Calculated properties

ordered K1.5Na0.5AgAs (space group Pm, no. 6) by r2SCAN+rVV10 shifted to the HSE06 gap -> refractive index n for 589 nm light polarised at 36° to the c axis 2.90, principal refractive index at 589 nm (48° from a) 3.62, refractive index for 589 nm light polarised parallel to the b-axis 4.36
Na2SrSn3O8 (space group R3m, no. 160) by r2SCAN shifted to the HSE06 gap -> ordinary refractive index at 589 nm 1.84, RI at 589 nm (along c) 1.77
MgGeIrO6 (space group P-31c, no. 163) by r2SCAN shifted to the HSE06 gap -> ordinary refractive index at 589 nm 4.18, RI at 589 nm (along c) 3.34
Ac3MnGa2O9 (space group C2/m, no. 12) by r2SCAN+U shifted to the HSE06 gap -> refractive index n for 589 nm light polarised at 21° to the c axis 2.12, refractive index for 589 nm light polarised parallel to the b-axis 2.18, principal refractive index at 589 nm (22° from a) 2.25
C4H4CdN6S4 (space group C2/c, no. 15) by r2SCAN+rVV10 shifted to the HSE06 gap -> principal refractive index at 589 nm (33° from a) 1.77, refractive index n for 589 nm light polarised at 36° to the c axis 2.10, refractive index for 589 nm light polarised parallel to the b-axis 2.33
K3Cd2Cl2F5 (space group I4/mmm, no. 139) by r2SCAN shifted to the HSE06 gap -> ordinary refractive index at 589 nm 1.55, RI at 589 nm (along c) 1.59
ZnRhF5 (space group C2/c, no. 15) by r2SCAN shifted to the HSE06 gap -> principal refractive index at 589 nm (6° from a) 1.72, refractive index for 589 nm light polarised parallel to the b-axis 1.73, refractive index at 589 nm for light polarized nearly perpendicular to the ab plane 1.77
Pm6ReO12 (space group R-3, no. 148) by r2SCAN shifted to the HSE06 gap -> ordinary refractive index at 589 nm 2.13, RI at 589 nm (along c) 2.10
FrLiMgPo2 (space group I-4m2, no. 119) by r2SCAN+rVV10 shifted to the HSE06 gap -> ordinary refractive index at 589 nm 2.70, RI at 589 nm (along c) 2.71
Ag2InSbS4 (space group Pmn21, no. 31) by r2SCAN+rVV10 shifted to the HSE06 gap -> n_a(589 nm) 3.92, refractive index for 589 nm light polarised parallel to the b-axis 2.75, RI at 589 nm (along c) 2.88
Ba2Ca(HPO4)2(H2PO4)2 (space group P21/c, no. 14) by r2SCAN shifted to the HSE06 gap -> refractive index for 589 nm light polarised parallel to the b-axis 1.60, principal refractive index at 589 nm (35° from a) 1.61, refractive index n for 589 nm light polarised at 24° to the c axis 1.64
RbCu3Sc2S5 (space group Cmcm, no. 63) by r2SCAN shifted to the HSE06 gap -> n_a(589 nm) 3.02, refractive index for 589 nm light polarised parallel to the b-axis 3.03, RI at 589 nm (along c) 3.20
(H3O)HSO4 (sulfuric acid monohydrate) (space group P21/c, no. 14) by r2SCAN+rVV10 shifted to the HSE06 gap -> principal refractive index at 589 nm (23° from a) 1.50, refractive index for 589 nm light polarised parallel to the b-axis 1.55, refractive index n for 589 nm light polarised at 39° to the c axis 1.56
K3Bi2ScTe6 (space group C2/m, no. 12) by r2SCAN shifted to the HSE06 gap + spin-orbit coupling -> principal refractive index at 589 nm (7° from a) 3.52, refractive index for 589 nm light polarised parallel to the b-axis 3.68, refractive index at 589 nm for light polarized nearly perpendicular to the ab plane 3.32
BaYCuFeO5 (space group P4mm) by r2SCAN+U shifted to the HSE06 gap -> ordinary refractive index at 589 nm 2.42, RI at 589 nm (along c) 2.07
NaLiThBr6 (space group P-31c) by r2SCAN+rVV10 shifted to the HSE06 gap -> ordinary refractive index at 589 nm 1.87, RI at 589 nm (along c) 1.85
Ca2OClF (space group C2/m) by r2SCAN shifted to the HSE06 gap -> refractive index n for 589 nm light polarised at 17° to the c axis 1.65, refractive index for 589 nm light polarised parallel to the b-axis 1.69, principal refractive index at 589 nm (56° from a) 1.70
C8H8N8S2Zn (space group P-1) by r2SCAN+rVV10 shifted to the HSE06 gap -> refractive index n for 589 nm light polarised at 44° to the c axis 1.71, refractive index n for 589 nm light polarised at 49° to the c axis 1.82, principal refractive index at 589 nm (41° from a) 1.90
Tl3Bi2NpSe6 (space group C2/m, no. 12) by r2SCAN+rVV10 shifted to the HSE06 gap -> index of refraction at 5° to the b-axis for a wavelength of 589 nm 4.08, refractive index n for 589 nm light polarised at 51° to the c axis 4.11, principal refractive index at 589 nm (33° from a) 4.26
AgMnCl4 (space group C2/c) by r2SCAN+U+rVV10 shifted to the HSE06 gap -> refractive index n for 589 nm light polarised at 10° to the c axis 0.84, principal refractive index at 589 nm (23° from a) 1.24, refractive index for 589 nm light polarised parallel to the b-axis 1.47
RuXeF7 (space group P21/c) by r2SCAN+rVV10 shifted to the HSE06 gap -> principal refractive index at 589 nm (53° from a) 1.67, refractive index n for 589 nm light polarised at 15° to the c axis 1.77, refractive index for 589 nm light polarised parallel to the b-axis 1.85
Ba2CrUS6 (space group C2/m, no. 12) by r2SCAN shifted to the HSE06 gap -> refractive index n for 589 nm light polarised at 58° to the c axis 3.41, refractive index for 589 nm light polarised parallel to the b-axis 3.49, principal refractive index at 589 nm (22° from a) 3.52
CsAgTiF6 (space group P312, no. 149) by r2SCAN shifted to the HSE06 gap -> ordinary refractive index at 589 nm 1.51, RI at 589 nm (along c) 1.48
BiGaO3 (space group P21/c, no. 14) by r2SCAN shifted to the HSE06 gap -> refractive index for 589 nm light polarised parallel to the b-axis 2.15, RI at 589 nm (along c) 2.17, refractive index along a* (λ = 589 nm) 2.27
CdMn2SnO6 (space group R3, no. 146) by r2SCAN+U shifted to the HSE06 gap -> ordinary refractive index at 589 nm 3.43, RI at 589 nm (along c) 3.94
C7H12ClO6P (space group P-1, no. 2) by r2SCAN+rVV10 shifted to the HSE06 gap -> principal refractive index at 589 nm (28° from a) 1.62, refractive index n for 589 nm light polarised at 28° to the c axis 1.71, index of refraction at 3° to the b-axis for a wavelength of 589 nm 1.78
Ba2ZnF6 (space group I4/mmm) by r2SCAN shifted to the HSE06 gap -> ordinary refractive index at 589 nm 1.58, RI at 589 nm (along c) 1.57
LiFe(SeO3)2 (space group I-42d, no. 122) by r2SCAN+U shifted to the HSE06 gap -> ordinary refractive index at 589 nm 1.89, RI at 589 nm (along c) 1.96
HgSnCl2 (space group R-3m, no. 166) by r2SCAN+rVV10 shifted to the HSE06 gap -> ordinary refractive index at 589 nm 2.45, RI at 589 nm (along c) 2.36
Rb2NaAgBr4 (space group Imma, no. 74) by r2SCAN+rVV10 shifted to the HSE06 gap -> n_a(589 nm) 1.77, refractive index for 589 nm light polarised parallel to the b-axis 1.79, RI at 589 nm (along c) 1.78
Rb2Mg(TeO3)2 (space group R-3m, no. 166) by r2SCAN shifted to the HSE06 gap -> ordinary refractive index at 589 nm 1.93, RI at 589 nm (along c) 1.74
CsAsP2Se7 (space group C2, no. 5) by r2SCAN+rVV10 shifted to the HSE06 gap -> refractive index at 589 nm normal to the ab plane 2.86, refractive index for 589 nm light polarised parallel to the b-axis 3.29, n_a(589 nm) 3.40